First-principles data

Compound, Space group, Method, Harmonic mean of the directional hole effective masses [m_e]
TiHf2SnO8, #156, MS2, 1.642